Simulation summary

HfP$_{6}$Sc$_{3}$Zr$_{2}$ (space group C2/m) by MACE-MPA-0 (machine-learned potential) => bulk modulus 110 GPa
ordered MgSn$_{0.5}$Si$_{0.5}$P$_{2}$ (space group I$\bar{4}$) by DFT-PBEsol => bulk modulus 67 GPa
N$_{6}$Si$_{3}$Y$_{2}$ (space group C2/m) by PET-OMat-S (machine-learned potential) => bulk modulus 139 GPa
AlAsCdSe (space group R3m) by DFT-r2SCAN => bulk modulus 63 GPa
AgGaHg$_{2}$Te$_{4}$ (space group I$\bar{4}$2m) by PET-OMAD-S (machine-learned potential) => bulk modulus 44 GPa
ordered In$_{2}$CS$_{0.5}$Se$_{0.5}$ (space group I$\bar{4}$) by PET-OMAD-S (machine-learned potential) => bulk modulus 78 GPa
BaBr$_{2}$Ca$_{2}$I$_{4}$ (space group C2) by PET-MAD-S 1.6 (machine-learned potential) => bulk modulus 19 GPa
ordered MgTe$_{0.75}$S$_{0.25}$ (space group Cm) by DFT-PBEsol => bulk modulus 39 GPa
TiTaSi3C5 (space group P3m1) by DFT-HSE06 => bulk modulus 210 GPa
Li3LuAs2 (space group P-3m1) by PET-MAD-S 1.6 (machine-learned potential) => bulk modulus 58 GPa
ordered YSBr$_{0.5}$I$_{0.5}$ (space group Pmm2) by PET-OMat-S+D3(BJ) (machine-learned potential) => bulk modulus 28 GPa
AsClTe (space group P6$_{3}$mc) by PET-MAD-S 1.6+D3(BJ) (machine-learned potential) => bulk modulus 29 GPa
Ir$_{2}$LiZr (space group P4/mmm) by DFT-PBEsol => bulk modulus 188 GPa
YPd3Ga4 (space group P4/mmm) by DFT-PBEsol => bulk modulus 113 GPa
GeIn$_{2}$SnSr$_{3}$ (space group Imm2) by DFT-HSE06 => bulk modulus 37 GPa
barium hexafluorohafnate (BaHfF$_{6}$) (space group R$\bar{3}$m) by DFT-PBEsol => bulk modulus 54 GPa
AuNiSn (space group P4/nmm) by MACE-MPA-0 (machine-learned potential) => bulk modulus 96 GPa
NiAg4Cu2 (space group I4/mmm) by SevenNet-0 (machine-learned potential) => bulk modulus 95 GPa
CuW$_{4}$ (space group I4/m) by DFT-PBEsol => bulk modulus 280 GPa
ordered ScTa$_{0.5}$Nb$_{0.5}$O$_{4}$ (space group P2) by DFT-PBEsol => bulk modulus 179 GPa
PdRuSi$_{2}$ (space group P4/mmm) by DFT-PBEsol => bulk modulus 218 GPa
TaNb2Au6In3 (space group Cmmm) by DFT-PBEsol => bulk modulus 143 GPa
Co$_{2}$GaRu (space group Fm$\bar{3}$m) by DFT-PBEsol => bulk modulus 220 GPa
Co2MnY2 (space group Immm) by MACE-MPA-0 (machine-learned potential) => bulk modulus 81 GPa
FeNiSi$_{2}$Ti (space group I$\bar{4}$m2) by DFT-PBEsol => bulk modulus 189 GPa
Ir$_{2}$Mo$_{2}$RhRu$_{3}$ (space group Amm2) by DFT-PBEsol => bulk modulus 343 GPa
Rb2I2Br3Cl (space group R3m) by PET-MAD-S 1.6 (machine-learned potential) => bulk modulus 11 GPa
Ge$_{4}$PbSi$_{4}$Sn$_{3}$ (space group P1) by MACE-MPA-0 (machine-learned potential) => bulk modulus 55 GPa
GeLiPdY (space group F$\bar{4}$3m) by DFT-PBEsol => bulk modulus 97 GPa
CaKSb (space group P4/nmm) by rVV10 => bulk modulus 20 GPa
AlMoPtW (space group F$\bar{4}$3m) by EAM (force field) => bulk modulus 192 GPa
SrPt2SiAl (space group I-4m2) by DFT-PBEsol => bulk modulus 109 GPa